With r2SCAN+U+rVV10, we obtain for MnAuBr$_{6}$ in C2/m, #12 a largest spin magnetic moment in an atom-centered sphere of 4.00 Bohr magnetons.
Calculations on Ta(O2)F5 in Imm2 with r2SCAN+rVV10 yield a largest spin magnetic moment in an atom-centered sphere of 0.58 Bohr magnetons.
Calculations on PaBrCl$_{3}$ in C2/m, #12 with r2SCAN+rVV10 yield a largest spin magnetic moment in an atom-centered sphere of 0.92 Bohr magnetons.
With r2SCAN, we obtain for GdCuO$_{2}$ in P6$_{3}$/mmc, #194 a largest spin magnetic moment in an atom-centered sphere of 6.86 Bohr magnetons and a total energy of the lowest non-AM ordering minus that of the lowest AM ordering of -4.2 meV per magnetic atom.
With r2SCAN+rVV10, we obtain for CsRhUSe3 in Cmcm a largest spin magnetic moment in an atom-centered sphere of 1.61 Bohr magnetons and a total energy of the lowest non-AM ordering minus that of the lowest AM ordering of -14 meV per magnetic atom.
Calculations on La$_{3}$Co$_{2}$Sn$_{3}$ in C2/m, #12 with r2SCAN yield a largest spin magnetic moment in an atom-centered sphere of 0.56 Bohr magnetons.
Calculations on 15R-BaMnO$_{3}$ with r2SCAN+U yield a largest spin magnetic moment in an atom-centered sphere of 2.58 Bohr magnetons. When BaMnO3 (hexagonal, P63/mmc) is measured, the ordered moment is 3 μB (for Mn, 1.8 K).
With r2SCAN, we obtain for Fe3NiP8 in P2/m a largest spin magnetic moment in an atom-centered sphere of 0.60 Bohr magnetons.
Calculations on FeCO3 in C2/c with r2SCAN+U yield a largest spin magnetic moment in an atom-centered sphere of 3.49 Bohr magnetons. As measured, FeCO3 (calcite type, R-3c) has an ordered moment of 5 μB (for Fe, neutron diffraction).
Calculations on MnAu5Bi in P4/mmm with r2SCAN yield a largest spin magnetic moment in an atom-centered sphere of 4.37 Bohr magnetons.
With r2SCAN, we obtain for CsCuF5 in Immm a largest spin magnetic moment in an atom-centered sphere of 0.37 Bohr magnetons.
With r2SCAN+U, we obtain for Ba3Cr2ZrO9 in C2 a largest spin magnetic moment in an atom-centered sphere of 1.69 Bohr magnetons and a total energy of the lowest non-AM ordering minus that of the lowest AM ordering of -27 meV per magnetic atom.
With r2SCAN+rVV10, we obtain for monoclinic rubidium uranium selenide (Rb₂USe₃) in C2/m, no. 12 a largest spin magnetic moment in an atom-centered sphere of 2.08 Bohr magnetons.
With r2SCAN, we obtain for La$_{5}$Co$_{6}$ in Cmmm, #65 a largest spin magnetic moment in an atom-centered sphere of 1.62 Bohr magnetons.
With r2SCAN, we obtain for Sr6ZnRu2O12 in C2/m a largest spin magnetic moment in an atom-centered sphere of 1.42 Bohr magnetons.
Calculations on Ba$_{4}$YIr$_{3}$O$_{12}$ in C2/m, #12 with r2SCAN yield a largest spin magnetic moment in an atom-centered sphere of 0.42 Bohr magnetons.